DFT results

At the TASK level, trigonal ScGe2BiTe5 (space group P3m1, trigonal) (-3% isotropic strain within the (0001) plane) shows a theoretical smallest direct gap of 0.639 eV. According to GGA-PBEsol, CsCl-type CoSi (space group Pm-3m) has a volume of 10.4 Å³ per atom. At the r2SCAN+rVV10 level, tetragonal calcium vanadium oxide (Ca3V2O7) (space group I4/mmm, tetragonal) shows a density of states within about 0.4 eV of the Fermi level of 0.293 states/eV per atom. According to rev-vdW-DF2, rhombohedral Zn2SbTi3O8 (space group R-3m, rhombohedral) has a density of states within about 0.4 eV of the Fermi level of 0.366 states/eV per atom. According to HSE06+D3, PF3 (space group Ama2) (at 4 GPa) (remark: doubtful) has a hole mass (harmonic mean over directions) of 5.654 m_e. At the HSE06+D3 level, monoclinic aluminum gallium telluride (AlGaTe2) (space group Cm, monoclinic) shows a theoretical band gap of 1.38 eV. According to TASK, Y3TaO7 (space group Cmcm) (+6.75% shear strain between [001] and [100]) has a theoretical band gap of 4.55 eV. At the AK13 level, orthorhombic Ca2GeAs2 (space group Cmc21, orthorhombic) shows a hole mass (harmonic mean over directions) of 0.377 m_e. According to GGA-PBEsol, monoclinic C (space group C2/m, monoclinic) (+0.5% strain applied along the [100] axis) has a mean electron mass of 0.45 electron masses. Experiment gives unstrained C (diamond, Fd-3m) an electron mass of 0.386 m_e (single crystal, conductivity, time-resolved cyclotron resonance). According to r2SCAN+SOC, NbW7 (space group P4/mmm) (at 8 GPa) has a volume of 15.7 Å³ per atom. According to SevenNet-l3i5 (machine-learned potential), trigonal Pb3Zn3Se5Te (space group P3m1, trigonal) has an energy of formation of -0.49 eV per atom. At the HSE06 level, RbV2S2O (space group P4/mmm) (on the lattice of CsV2S2O) shows a density of states within about 0.4 eV of the Fermi level of 0.150 states/eV per atom and a largest spin moment on one atom of 1.857 μB. According to SevenNet-l3i5+D3(BJ) (machine-learned potential), α-KrF2 (under an applied pressure of 4 GPa) (remark: without LO-TO splitting) has a top optical phonon of 482 cm⁻¹. According to PET-MAD-S 1.6 (machine-learned potential), Cd2Hg2Se3Te (space group P3m1) has an elastic constant C44 of 9.09 GPa, a Poisson's ratio (Hill average) of 0.372, a longitudinal speed of sound in a polycrystal of 3.014 km/s, a transverse speed of sound in a polycrystal of 1.363 km/s and an elastic Debye temperature of 145.9 K. According to MACE-MPA-0 (machine-learned potential), tetragonal hafnium titanium nickel germanide (HfTiNi2Ge4) (space group P4mm, tetragonal) has an elastic constant C44 of 84.41 GPa, a Poisson's ratio (Hill average) of 0.274, a longitudinal speed of sound in a polycrystal of 4.982 km/s, a transverse speed of sound in a polycrystal of 2.782 km/s and an elastic Debye temperature of 369.6 K. At the r2SCAN+rVV10 level, triclinic Sr2Pb4O4BrCl3 (space group P1, triclinic) (-2% isotropic strain within the (001) plane) shows a mean electron mass of 0.58 electron masses. According to r²SCAN, In3GaAs2Sb2 (space group Pmm2) has an energy of formation of -0.28 eV per atom. According to HSE06+D3(BJ), triclinic C24H15PF6O8S8 (space group P-1, triclinic) has a theoretical smallest direct gap of 0.261 eV. At the LDA (VWN) level, monoclinic iridium tin selenide (IrSnSe4) (space group P2/m, monoclinic) shows a density of states within about 0.2 eV of the Fermi level of 0.424 states/eV per atom. According to r²SCAN, orthorhombic hafnium nickel oxide (Hf3NiO) (space group Cmcm, orthorhombic) (same cell size and shape as Hf3NiN) has a bulk modulus of 176 GPa. According to r²SCAN, L12 FePt3 (space group Pm-3m, cubic) (under an applied pressure of 2.5 GPa) (remark: not the ground state) has a net moment of 1.17 μB per atom. When FePt3 (disordered, Fm-3m) at ambient pressure is measured, the saturation moment per atom is 1 μB (disordered by plastic deformation, 24.9 at.% Fe). At the HISS level, tetragonal NpAsS (space group P4/nmm, tetragonal) (+1% isotropic strain within the (001) plane) shows a largest spin moment on one atom of 3.559 μB. At the r²SCAN level, orthorhombic magnesium nickel oxide (MgNi2O5) (space group Cmcm, orthorhombic) (↑↓↑↓ spin stacking of (110) planes) shows a density of 3.613 g/cm³ and a mean distance to the nearest neighbour of 1.771 Å. At the LDA level, monoclinic Ag3POSe3 (space group Cm, monoclinic) shows a density of states within about 0.2 eV of the Fermi level of 0.022 states/eV per atom.